DFT results

- Cl(0.5 ML, fourfold hollow)/Cu(100) in a c(2×2) structure, reaction RuO4 → RuO3(Cl)* + O* (insertion of its Ru=O into the surface's bond to Cl, with what it took from the surface in brackets, in which further bonds part too), 1.01 nm² cell, gas at 10 Pa: transition-state theory on rev-vdW-DF2//r²SCAN+rVV10 (remark: this method missed its lab check on sticking probabilities; a higher saddle may lie on the way; other bonds change too; the product can fall back, so it assumes a further step that takes 1 s; the saddle may be that of another motion) log10 of the net rate per site in s⁻¹ at 150 °C, ignoring competing reactions -13.7, log10 of the net rate per site in s⁻¹ at 250 °C, ignoring competing reactions -12.8, log10 of the net rate per site in s⁻¹ at 350 °C, ignoring competing reactions -12.7, log10 of the net rate per site in s⁻¹ at 450 °C, ignoring competing reactions -12.7